[r²SCAN+rVV10] Pb3ZnLa5 (P63/mcm, no. 193), (0001)-plane biaxial strain: +1.6%: computed band-gap energy = 0.00 eV
[mBJ] Mg2SrSb2O8 (R-3, no. 148): computed band-gap energy = 4.04 eV
[HSE12s] La2SrTe2F4 (I4/mmm, no. 139), uniaxially strained by -1% along [001]: computed band-gap energy = 1.32 eV
[r²SCAN+D4] C10H6N2O4 (P-1), at 3 GPa: computed band-gap energy = 1.99 eV
[HLE16] Mn2GeBr6 (P-31c, no. 163): computed band-gap energy = 2.99 eV
[hybrid DFT (HSE06)] Sb7O5F11 (C2), at 5 GPa: computed band-gap energy = 4.88 eV
[DFT (LDA)] beta-acetonitrile (ethanenitrile) (Cmc21, no. 36): computed band-gap energy = 6.61 eV
[hybrid DFT (HSE06)] Al5Ti4Pt (P4/m, no. 83), uniaxially strained by +2.4% along [001]: computed band-gap energy = 0.00 eV